Simulation summary

When monoclinic Cu₂Sn₂P₃Sb (C2) is calculated with r2SCAN, the formation energy from the elements is -0.02 eV per atom.
When MnTiSb2 (P-3m1) is calculated with PBEsol, the formation energy from the elements is -0.24 eV per atom.
When orthorhombic MoTi₂C (Cmcm) is calculated with PET-OMat-S (machine-learned potential), the formation energy from the elements is -0.29 eV per atom.
We ran PBEsol on cubic ReNi₇ (Fm-3m) and found that its formation energy from the elements is 0.06 eV per atom.
We ran PBEsol on MgCd4SSe4 (R3m) and found that its formation energy from the elements is -0.70 eV per atom.
When orthorhombic TiAgCoCu (Pmmm) is calculated with mBEEF (remark: doubtful: it includes the strain energy of another functional's geometry), the formation energy from the elements is 0.09 eV per atom.
When triclinic Ag₂MgGeSe₂Te₂ (P1) is calculated with PET-MAD-S 1.6 (machine-learned potential), the formation energy from the elements is -0.35 eV per atom.
We ran PET-OMAD-S (machine-learned potential) on tetragonal Au₄Ge (I4/m) and found that its formation energy from the elements is 0.03 eV per atom.
When Fe3Co3Ni4 (P3m1) is calculated with vdW-DF2 (remark: doubtful: it includes the strain energy of another functional's geometry), the formation energy from the elements is 0.06 eV per atom.
When C10H8Cl2CuI2N2 (P-1) is calculated with HSE06+D3(BJ) (remark: doubtful: it includes the strain energy of another functional's geometry), the formation energy from the elements is -0.10 eV per atom.
We ran r2SCAN on Co3AgAl4 (Im-3m) (remark: doubtful) and found that its formation energy from the elements is -0.33 eV per atom.
We ran PBEsol on trigonal Ta₃Mn₅Co₃Zn (P3m1) and found that its formation energy from the elements is -0.22 eV per atom.
When tetragonal Hf₄WN₄ (I4/m) is calculated with BEEF-vdW, the formation energy from the elements is -1.32 eV per atom.
When monoclinic Mo₂Ni₂Ge₃Si (Pm) is calculated with PBEsol, the formation energy from the elements is -0.18 eV per atom.
We ran r²SCAN+D4 on monoclinic Cd₃AlGa₂Bi₃Te₃ (Cm) (ordered, space group Cm, 56% unlike pairs) and found that its formation energy from the elements is -0.25 eV per atom.
When Au2CuGa (P4/mmm) is calculated with PBEsol, the formation energy from the elements is -0.12 eV per atom.
We ran r2SCAN on trigonal AlIn₅As₆ (P31m) and found that its formation energy from the elements is -0.42 eV per atom.
When hexagonal Ti₄GaC₂O (P-6m2) is calculated with r²SCAN+rVV10, the formation energy from the elements is -1.47 eV per atom.
When orthorhombic MoTeSe (Pmn2₁) is calculated with SCAN+rVV10, the formation energy from the elements is -0.21 eV per atom.
When CaScIrPt (Amm2) is calculated with rVV10 (remark: doubtful: it includes the strain energy of another functional's geometry), the formation energy from the elements is -0.70 eV per atom.
When tetragonal Mg₂KAlTe₄ (I-42m) is calculated with HSE06, the formation energy from the elements is -0.91 eV per atom.
We ran r2SCAN on orthorhombic V₅ZnC₂ (Immm) and found that its formation energy from the elements is -0.42 eV per atom.
When rhombohedral In₃Al₂P₂Sb₃ (R3m) is calculated with r2SCAN, the formation energy from the elements is -0.29 eV per atom.
We ran WC on cubic MgCr₅Te₈ (F-43m) (remark: doubtful: it includes the strain energy of another functional's geometry) and found that its formation energy from the elements is -0.19 eV per atom.